Simulation summary

* hexagonal GST-225, Ge 3d core-level photoemission, reference: germanium, in space group 227: r2SCAN E$_{B}$ referred to the valence-band maximum (VBM) 29.84 eV, shift in binding energy 0.48 eV, initial-state component of the XPS chemical shift 0.60 eV, screening correction to the initial-state core-level shift -0.12 eV